Computed values

- Ta3NbC4 (C2/m): DFT (PBE) electronic density of states near the Fermi level (within about 0.2 eV) 0.340 states/eV per atom
- NiAg (R-3m, No. 166), pressure: 1.5 GPa: DFT (r2SCAN) calculated E_gap 0.00 eV